First-principles data

## 8-formula-unit CaTiO3 perovskite supercell with 1 Bi substituted for Ca and 1 Sc for Ti, single quasirandom supercell with P1 symmetry at zero stress, pseudocubic axes a, b, c from shortest to longest
PBEsol on r2SCAN+rVV10 geometries results
remark: not checked against measurements
mean Born dynamical charge of oxygen in the a direction: -3.01 e
average O Born charge Z* parallel to b: -3.01 e
mean cc component of the Born effective charge tensor of O: -3.02 e

## dysprosium-doped TiO2 anatase with interstitial hydrogen (1 Dy in place of Ti and 1 H_int in 16 formula units), stress-free Pm cell, most stable ordering found, in the frame of the ideal anatase cell with a ≤ b
PBEsol on r2SCAN+rVV10 geometries results
remark: not checked against measurements
mean Born dynamical charge of oxygen in the a direction: -3.07 e
average O Born charge Z* parallel to b: -3.14 e
mean cc component of the Born effective charge tensor of O: -2.76 e
mean Born dynamical charge of hydrogen in the a direction: 0.49 e
average H Born charge Z* parallel to b: 0.64 e
mean cc component of the Born effective charge tensor of H: 0.39 e